r²SCAN run on MgHf2O5 in Cmcm, (010) surface, 10.4 Å film (remark: doubtful: it includes the strain energy of another functional's geometry) finished: specific surface energy = 1.89 J/m²
PBEsol run on Fe3Co4In in Pmmm finished: density of states within about 0.4 eV of the Fermi energy = 0.629 states/eV per atom, spin polarization around the Fermi energy = -38.43 %, highest spin moment of any atom = 2.813 μB
PET-OMAD-S+D3(BJ) (machine-learned potential) run on BeBrCl in No. 46 finished: E_form = -1.36 eV/atom
PBEsol run on MgSnN2 in No. 187, neutral tin vacancy, 32-atom cell, chemical potentials of the pure elements finished: E_f = 6.87 eV
r²SCAN run on CsHg2 in No. 227, rubidium on the cesium site, on 1 of 8 sublattice sites finished: lattice parameter a = 9.498 angstrom, average nearest-neighbor distance at the 16-coordinate dopant site = 3.921 angstrom, atomic volume change ΔΩ/Ω0 = -1.052 %
PBE run on chalcopyrite CuAlS2 (remark: doubtful: it includes the strain energy of another functional's geometry) finished: E_form = -0.81 eV/atom
r2SCAN+rVV10 run on SiO2, (0001)-cut slab, ≈13 Å thick, O → Se substitution at the outermost O sites finished: E_vac − E_VBM = 6.78 eV
PET-MAD-S 1.6 (machine-learned potential) run on YAlSc4In2N8 in No. 12 finished: E_form = -1.44 eV/atom
PBE run on In2GaSb3Te9, isolated sheet (remark: doubtful: it includes the strain energy of another functional's geometry) finished: E_form = -0.15 eV/atom
vdW-DF-C09 run on WMoSe2Te2 in No. 8, isolated sheet, 1-layer slab finished: electron affinity χ = 3.72 eV
r²SCAN run on (101)-oriented t-ZrO2 surface, 11.8 Å thick finished: specific surface energy = 1.26 J/m²; vs experiment: ZrO2 (tetragonal, P42/nmc): mean surface energy = 0.9 J/m² (powder, nanostructure, surface enthalpy, nanocrystalline, area from XRD crystallite size, oxide melt solution calorimetry)
PBE+D2 run on (010)-oriented NaCd surface in No. 59, 13.1 Å thick finished: calculated band-gap energy = 0.00 eV
PBEsol run on TiCrN2 in P4/mmm, Ni substituting for Cr, 1 in 8 (remark: doubtful: two programs disagree under PBEsol) finished: net spin magnetic moment per cell = 17.94 μB
HSE06@PBE run on (11-20)-oriented BaSrPI surface in No. 160, 6.9 Å thick finished: calculated smallest valence-to-conduction band gap at the same k-point = 1.468 eV
TPSS run on GaAlN2 in No. 8, neutral gallium on the aluminum site (site 1 of 3), 24-atom cell, chemical potentials of the pure elements (remark: doubtful: it includes the strain energy of another functional's geometry) finished: E_f = 2.01 eV
HSE06 run on KHS in P21/m finished: calculated smallest valence-to-conduction band gap at the same k-point = 4.571 eV
PBEsol run on VAlO3 in No. 148 finished: highest spin moment of any atom = 1.452 μB
r2SCAN+rVV10 run on HfMoSe3Te in P3m1, neutral Se-on-Hf antisite, 24-atom cell, from the pure elements finished: E_f = 3.26 eV
TPSS run on LuNiBi in No. 119, silicon on the bismuth site, -1% (001) epitaxial strain, dopant fraction 1/8 finished: calculated energy separation between the highest filled and lowest empty states = 0.000 eV
PBEsol run on GaAs, neutral hydrogen interstitial defect, supercell of 32 atoms (remark: doubtful) finished: net spin magnetic moment per cell = 0.184 μB, highest spin moment of any atom = 0.022 μB
PBE run on Si4Ge3C in No. 215 (remark: doubtful: it includes the strain energy of another functional's geometry) finished: mixing energy relative to SiC and SiGe in the F-43m structure = 269.7 meV per atom
PBE+D3(BJ) run on InAs, (110) film, about 9 Å thick finished: E_vac − E_VBM = 4.88 eV
LDA run on Fe3CoB2 in No. 42, subjected to +1.6% equibiaxial strain parallel to (010), a {110} plane of the underlying tetragonal lattice finished: density of states within about 0.4 eV of the Fermi energy = 0.895 states/eV per atom, spin polarization around the Fermi energy = -10.46 %, highest spin moment of any atom = 1.600 μB
r²SCAN run on CuTlSe2 in I-42d, (110) surface, 6.2 Å film (remark: doubtful: it includes the strain energy of another functional's geometry) finished: specific surface energy = 0.36 J/m²